Simulation summary

| crystal | space group | theory | result |
|---|---|---|---|
| CuIn4Pt2 | R-3m | DFT-r2SCAN | average volume of platinum atoms by Bader partitioning 24.9 Å^3; average volume of copper atoms by Bader partitioning 15.6 Å^3; average volume of indium atoms by Bader partitioning 20.1 Å^3 |
| Ag3Br8CdK3 | R-3m | r2SCAN+rVV10 | Vzz at the Cd nucleus 1.44 ×10²¹ V/m²; asymmetry parameter of the electric field gradient at Cd 0.00 |